Calculated properties

- OH-terminated amorphous HfO<sub>2</sub> (6.7 OH nm⁻²), reaction O-H* + SiCl4 → O-SiCl3* + HCl, 1.19 nm² surface unit cell, gas-phase pressure of 10 Pa: transition-state theory on rev-vdW-DF2//r2SCAN+rVV10 (remark: this method missed its lab check on sticking probabilities; a lower path may exist; an adduct forms first, over the path's highest saddle; one patch of a glass that a learned potential made; the saddle may be that of another motion) Arrhenius activation energy of the reaction from the adsorbed state at 250 °C 0.64 eV, log10 of the forward rate constant from the adsorbed state (s⁻¹) at 250 °C 8.1, log10 of the backward rate constant (s⁻¹) at 250 °C 6.2, log10 of the reactive sticking coefficient at 250 °C -4.7